{"compound": "GaIn2N3", "space_group": "P3m1, No. 156", "system": "mercury dopant on an indium site (HgIn) (site 1 of 2), site fraction 1/8", "method": "r2SCAN", "lattice parameter along the a axis [Å]": 3.411, "cell length c [Å]": 8.523, "average distance from the dopant site to its 4 nearest neighbors [Å]": 2.259, "relative change in volume per atom [%]": 0.575}
{"compound": "LiNbO2", "space_group": "P6_3/mmc, No. 194", "system": "fluorine dopant on an oxygen site (FO), site fraction 1/16", "method": "r²SCAN+D3(BJ)-ATM", "substitution energy [eV]": 1.94}
{"compound": "PbSb4Te7", "space_group": "P-3m1", "system": "neutral Sb vacancy (site 2 of 2), 36-atom cell, from the pure elements", "method": "rVV10", "energy of formation [eV]": 1.83}
{"compound": "CGe3PbSi2Sn", "space_group": "Pm, No. 6", "method": "r2SCAN", "mean nearest-neighbour (NN) separation for silicon [Å]": 2.112, "mean nearest-neighbour (NN) separation for lead [Å]": 2.363}
{"compound": "AlGaLi2O4(010) slab", "space_group": "C2/m, No. 12", "system": "film thickness 7.1 Å", "method": "HSE06@PBE", "electron affinity (EA) [eV]": 2.77}
{"compound": "Bi3SbTe6", "space_group": "Pm, No. 6", "system": "freestanding sheet, 1L", "method": "r²SCAN+rVV10", "cleavage energy Ecl [J/m2]": 0.29}
{"compound": "HfSSe", "space_group": "P-3m1, No. 164", "system": "freestanding sheet, 1L", "method": "PBE", "remark": "doubtful", "electron affinity (EA) [eV]": 5.10}
{"compound": "SnGe2SeTe2", "space_group": "P3m1", "method": "PBE", "volume per atom [A^3/atom]": 28.4}
{"compound": "GeSiO4", "space_group": "Cmmm", "method": "PBEsol", "volume per atom [A^3/atom]": 8.6}
{"compound": "AgNaSc2Se3Te", "space_group": "Pmmm, No. 47", "method": "MS2", "N(E) within ~0.4 eV of EF [states/eV per atom]": 0.238}
{"compound": "AlCoCu", "space_group": "P3m1, No. 156", "method": "PBE", "lowest ω_opt(Γ) (< 0 if imaginary) [cm^-1]": 105.5}
{"compound": "L12-ordered Fe3Pt(111) slab", "system": "film thickness 8.5 Å", "method": "PBE", "remark": "doubtful: it includes the strain energy of another functional's geometry", "specific surface energy [J/m2]": 1.86}
{"compound": "PbSSeSn(11-20) slab", "space_group": "R3m, No. 160", "system": "film thickness 8.4 Å", "method": "LDA", "ionization energy [eV]": 4.59}
{"compound": "MnP-type IrSi", "space_group": "Pnma", "system": "(100) surface, 16.7 Å film", "method": "r²SCAN+SOC", "remark": "doubtful: it includes the strain energy of another functional's geometry", "specific surface energy [J/m2]": 2.72}
{"compound": "In2PSb", "space_group": "P3m1", "method": "PBEsol", "remark": "doubtful", "N(E) within ~0.4 eV of EF [states/eV per atom]": 0.072}
{"compound": "MoRu", "space_group": "P-6m2, No. 187", "method": "PBE", "N(E) within ~0.2 eV of EF [states/eV per atom]": 0.888, "avg. Fermi velocity vF [10⁵ m/s]": 5.180}
{"compound": "MoSeTe", "space_group": "P-3m1, No. 164", "system": "freestanding sheet, thickness of 4 layers", "method": "PBE0@PBE", "ionization energy [eV]": 4.65}
{"compound": "Mg3Pb3S5Se", "space_group": "P3m1, No. 156", "system": "gallium dopant on a lead site (GaPb) (site 3 of 3), site fraction 1/12", "method": "PBEsol", "lattice parameter along the a axis [Å]": 3.906, "cell length c [Å]": 19.66, "average distance from the dopant site to its 6 nearest neighbors [Å]": 2.816, "relative change in volume per atom [%]": -1.380}
{"compound": "HfSi4Ti", "space_group": "Amm2, No. 38", "system": "gallium dopant on a silicon site (GaSi) (site 3 of 4), with 5% gallium", "method": "r²SCAN+rVV10", "N(E) within ~0.4 eV of EF [states/eV per atom]": 0.235}
{"compound": "AlBN2", "space_group": "P3m1", "system": "(11-20) surface, 7.1 Å film", "method": "r²SCAN+rVV10", "remark": "doubtful: it includes the strain energy of another functional's geometry", "specific surface energy [J/m2]": 1.44}
{"compound": "Fe2O6Te(001) slab", "space_group": "P4_2/mnm, No. 136", "system": "film thickness 13.4 Å", "method": "PBE", "remark": "not the ground state", "⟨dNN⟩ [Å]": 1.900, "slab thickness d between the centres of the outermost atoms [Å]": 11.83, "closest atom–atom distance [Å]": 1.839}
{"compound": "2H-Si(10-10) slab", "system": "16.6 Å film with H-terminated surfaces", "method": "HSEsol", "electron affinity (EA) [eV]": 3.66}
{"compound": "CaZrBi2", "space_group": "R-3m", "method": "PBE", "remark": "without LO-TO splitting", "top zone-centre optical mode [cm^-1]": 174}
{"compound": "O2W", "space_group": "P2_1/c, No. 14", "method": "r2SCAN", "N(E) within ~0.4 eV of EF [states/eV per atom]": 0.179}